DFT results

Compound, Space group, Theory, Result
AuCsS3, C2/c, r²SCAN+rVV10, rms displacement along one axis at 298 K (Cs) 0.183 Å; rms displacement along one axis at 298 K (Au) 0.155 Å; rms displacement along one axis at 298 K (S) 0.169 Å
tetragonal lutetium pyrogermanate, -, r2SCAN, rms displacement along one axis at 298 K (Lu) 0.064 Å; rms displacement along one axis at 298 K (Ge) 0.063 Å; rms displacement along one axis at 298 K (O) 0.087 Å